Calculated properties

formula & case & functional & remark & energetically favored charge state with the Fermi level at the top of the valence band of amorphous HfO$_{2}$ [e] & q at E$_{F}$ = E$_{CBM}$ of amorphous HfO$_{2}$ [e] \\
\hline
interstitial O atom in the vicinity of the a-HfO$_{2}$/a-SiO$_{2}$ interface & distance to interface 1 = 4.0 Å, in a-SiO$_{2}$, CN(O) = 2 at q = +2, CN(Hf) = 3 at q = -2 & HISS & one site in one model; shallow levels aren't counted; the defect moves or rebonds away from this site; its depth differs with its charge & 2 & -2 \\
oxygen vacancy near the a-HfO$_{2}$/a-Al$_{2}$O$_{3}$ interface & z = 1.9 Å into a-Al$_{2}$O$_{3}$ (z = 0 at interface 1), bonding neighbors: 3 Al & HISS & one site in one model; shallow levels aren't counted; a lower structure may be missing & 2 & 0.00 \\